At the PET-OMAD-S (machine-learned potential) level, Br1 Ca3 Cl1 I1 P1 (Pmmm) (remark: doubtful: the cell and its end members may not have kept one structure) shows an energy relative to the composition-weighted average of Ca3PClBr2 and Ca3PClI2 in their P4/mmm forms of 4.875 meV per atom.